Computed values

Mo2Ru3Co (space group Cm), +2.4% uniaxial strain along [010], other dimensions held by SevenNet-l3i5 (machine-learned potential) => strain energy 8.113 meV per atom, σ (uniaxial, tension positive) 7.424 GPa
Cs2LiAsI6 (space group #123), +3% (001) biaxial strain, out-of-plane dimension fixed by PET-MAD-S 1.6 (machine-learned potential) => strain energy 8.439 meV per atom, average of the two in-plane principal stresses (tension taken as positive) 1.070 GPa
Hg2SSe (space group #156), uniaxial strain ∥ [0001]: +1% by LDA => strain energy 0.511 meV per atom, σ (uniaxial, tension positive) 0.677 GPa
wurtzite BP, uniaxial strain ∥ [11-20]: +1.5% by MACE-MPA-0 (machine-learned potential) => strain energy 2.148 meV per atom, σ (uniaxial, tension positive) 3.852 GPa